the As1 Ga5 N1 P3(1 0 0) surface (Imm2) (film thickness 7.5 Å) was studied in optB88-vdW (remark: doubtful: it includes the strain energy of another functional's geometry), where its surface energy equals 0.83 J m-2.
The (001) surface of TaP4 (C2/c) (5.5 Å film) was studied in PBEsol, where its surface energy equals 0.89 J m-2.
the Au1 Bi1 Co1 In1(0 1 0) surface (Pmn2₁) (film thickness 21.3 Å) was studied in PET-OMat-S (machine-learned potential), where its surface energy equals 0.64 J m-2.
the antifluorite Li₂O(1 1 1) surface (film thickness 10.5 Å) was studied in rigid-ion Morse (force field), where its surface energy equals 0.65 J m-2.